Calculated properties

With r2SCAN meta-GGA, we obtain for the (112) face of Li$_2$MgIn$_8$ (space group P4/mmm) a surface energy of 0.44 J/m2. Calculations on Co$_5$SiB$_2$ (space group I4/mcm) with r2SCAN meta-GGA yield a heat of formation of -0.25 eV per atom. With HSE06 hybrid DFT, we obtain for KNbS2 (space group P63/mmc) a calculated minimum direct band gap of 1.65 eV. With r2SCAN meta-GGA, we obtain for YPt$_8$P$_2$ (space group C2/m) a r2SCAN plasma frequency of 3.66 eV, a line resistivity at 8 nm linewidth and 300 K (square cross-section, r2SCAN) of 49.9 μΩ-cm, a r2SCAN electron-phonon resistivity at 77 K in the Ziman approximation of 6.82 μΩ-cm, an electron transport lifetime τ$_{tr}$ at 300 K (Drude model, r2SCAN) of 11.0 fs, a phonon-limited TCR at 300 K of 0.350 % per K and a ratio of the largest to the smallest principal resistivity calculated with r2SCAN of 1.84. With G₀W₀@r2SCAN, we obtain for Rh$_2$Se$_3$ (space group Pbcn) an inelastic lifetime τ of 2 eV electrons in the G0W0 approximation of 9.3 fs, an inelastic mean free path (IMFP) of 2 eV electrons from G₀W₀ of 2.8 nm, an inelastic mean free path (IMFP) of 5 eV electrons from G₀W₀ of 1.4 nm, a G0W0 hole lifetime at 2 eV of 12.1 fs and a hole IMFP at 2 eV (G0W0) of 1.6 nm. Calculations on Mg$_2$Cd$_2$TeSe$_3$ (space group C2) with DD-r2SCANH with spin-orbit coupling yield a calculated bandgap energy of 2.82 eV. With HSE06 hybrid DFT, we obtain for BaB$_2$S$_4$ (space group Cc) a calculated minimum direct band gap of 3.69 eV and a calculated electronic band gap E$_g$ with SOC included of 3.59 eV. With r2SCAN meta-GGA, we obtain for Na2HgSnSe4 (space group I-4) a heat of formation of -0.76 eV per atom.